Simulation summary

formula & theory & remark & exchange rate per path with a surface atom at 25 °C [s⁻¹] & exchange rate per path with a surface atom at 100 °C [s⁻¹] & exchange rate per path with a surface atom at 250 °C [s⁻¹] & exchange rate per path with a surface atom at 400 °C [s⁻¹] \\
\hline
a single Al adatom on Al(111) with Cr in a quarter of its top layer & transition-state theory on r2SCAN+rVV10 with PBEsol's prefactor & not checked against measurements; the added element's arrangement is assumed; the prefactor is assumed, and may be tenfold off & 3.5 & 690 & 280000 & 7.9e+06 \\